Simulation summary

1. CrRh2, (001) thin film, about 11 Å thick, with V for the outermost Cr: HSE06 workfunction 5.07 eV
2. Ir3Si [#140], iridium-site hafnium (13-fold site), 1 in 24: MACE-MPA-0 (machine-learned potential) ΔE_sub -1.52 eV
3. MnP-type WP [Pnma], (010) surface, 9.7 Å film: PBEsol workfunction 4.54 eV
4. Sr2CuO2Br [R-3m], (11-20) surface, 6.0 Å film: HSE06 conduction band minimum below the vacuum level 1.49 eV
5. Ag7Au2 [#12]: PBEsol average volume per atom 16.7 A^3/atom
6. Y2Se2Te [#71]: HSE06 computed E_g (direct) 2.613 eV
7. Ca3Zn [#63]: r2SCAN density of states N(E) averaged over approximately E_F ± 0.4 eV 0.976 states/eV per atom
8. Mg4CuGa [#15], (001) face, 4.8 Å film: SG4 density of states N(E) averaged over approximately E_F ± 0.2 eV 0.410 states/eV per atom